First-principles data

According to HSE06 ΔSCF on r²SCAN+rVV10 geometries, a Cl atom (in Cl5W; bonded to W; Cl-W 2.34 Å) of reacted WCl6 (split into Cl5W (on Hf and O) and Cl (on Hf)) on bare monoclinic HfO2(-111) (coverage 0.76 per nm²) (remark: not checked against measurements; other products may be lower; less sure, as electrons probably drifted into a level that the hole pulls down) has a Cl 2p3/2 core-level shift (CLS) from the line of Cl bound to W in gas-phase WCl<sub>6</sub> of -1.90 eV.